Calculated properties

HSE gives Zr7Hf8SbO32 (space group Cmm2, orthorhombic) a theoretical energy band gap of 3.41 eV.

r²SCAN gives W2La2O9 (space group P21/c, monoclinic) a modulus of elasticity in shear of 50 GPa and a Young's modulus of 133 GPa.

r2SCAN+rVV10 gives the (001) surface of CuBS2 (space group P21/c) an ionization energy of 5.22 eV.

r²SCAN gives Mo2ZnCu2O8 (space group P21/c, monoclinic) a modulus of elasticity in shear of 23 GPa and a Young's modulus of 58 GPa.

HSE gives CsSmMgSe3 (space group Cmcm) (remark: 4f levels left out) a theoretical energy band gap of 3.23 eV.

r2SCAN+rVV10 gives Al4In4NiZnF30 (space group P-1, triclinic) an atomic volume of 11.7 Å³/atom.

r²SCAN gives W2SrO7 (space group P-1, triclinic) a ρ_calc of 6.72 g/cm3, a signed distance to the hull of all other phases (positive above) of 42 meV per atom and a cohesive energy per atom of 6.38 eV per atom.

r2SCAN+U predicts that Ti5Ca2O9(10-1) surface (space group P-1, triclinic) (on: cation) has a CO adsorption energy at a metal or metalloid cation site of -1.44 eV, a H2O adsorption energy at a metal or metalloid cation site of -0.81 eV and an adsorption energy difference (CO minus H2O) at a metal or metalloid cation site of -0.64 eV.